Computed values

| compound | system | functional | remark | result |
|---|---|---|---|---|
| interstitial C near the interface of SiO$_{2}$ on the polar faces of 4H-SiC | 0.6 Å into the amorphous SiO2 from interface 2, the C face, (000-1), of 4H-SiC against SiO2, bonded to 1 C + 2 O at charge +2, bonded to 1 C + 1 H + 1 O + 1 Si at charge -2 | TASK | one site in one model; a metastable level in HSE06; includes a wider rearrangement of the stack; the same calculation in HSE06 missed its lab check | +2/+1 CTL referenced to the 4H-SiC VBM 0.13 eV |
| an O vacancy near the interface of Al2O3 on 4H-SiC(0001) | 4.8 Å into the amorphous Al2O3 from interface 1, the Si face, (0001), of 4H-SiC against Al2O3, at a site bonded to 4 Al | TASK | one site in one model; a metastable level in HSE06; the same calculation in HSE06 missed its lab check | +1/0 CTL referenced to the 4H-SiC VBM 1.21 eV |